First-principles data

We ran r2SCAN meta-GGA on monoclinic Tm<sub>2</sub>S<sub>3</sub> (space group No. 11) and found that its electronic permittivity by r2SCAN is 6.35.

We ran r2SCAN meta-GGA on InAlN2 (space group P3m1) and found that its electronic permittivity by r2SCAN is 5.61.

When monoclinic CuAlSeS (space group No. 9) is calculated with r2SCAN meta-GGA, the electronic permittivity by r2SCAN is 6.38.

We ran r2SCAN meta-GGA on Cu2O (space group Pn-3m) and found that its electronic permittivity by r2SCAN is 8.23. When it is measured, the electronic permittivity is 6.46.